Computed values

When CoAg in P6̄m2, hexagonal ((112̄0) plane strained biaxially by -3%) is calculated with PBE, the D(E) averaged from about 0.2 eV below to about 0.2 eV above E_F is 1.088 states/eV per atom, the ⟨v_F⟩ is 3.041 10⁵ m/s, the spin polarization ratio near the Fermi energy is -73.02 % and the maximum local spin moment is 1.766 Bohr magnetons.
When KFe2As2 in I4/mmm is calculated with PBE, the D(E) averaged from about 0.2 eV below to about 0.2 eV above E_F is 0.815 states/eV per atom, the spin polarization ratio near the Fermi energy is -64.55 % and the maximum local spin moment is 0.908 Bohr magnetons.
We ran PBEsol on PbSiBi₂ in R3m, rhombohedral and found that its D(E) averaged from about 0.2 eV below to about 0.2 eV above E_F is 0.418 states/eV per atom.
We ran PBEsol on Rh₂NiCu₂Al₅ in C2/m, monoclinic (-0.8% uniaxial strain parallel to [010]) and found that its D(E) averaged from about 0.2 eV below to about 0.2 eV above E_F is 0.310 states/eV per atom, its total energy per atom referenced to zero strain is 0.620 meV per atom and its uniaxial stress σ (positive in tension) is -1.759 GPa.